| Crystal | Symmetry | Theory | Average partial charge on silver by Bader partitioning [e] | Average partial charge on lead by Bader partitioning [e] | Average partial charge on scandium by Bader partitioning [e] | Average partial charge on fluorine by Bader partitioning [e] |
|---|---|---|---|---|---|---|
| AgPbScF6 | P-31c | r2SCAN | 0.79 | 1.66 | 2.25 | -0.78 |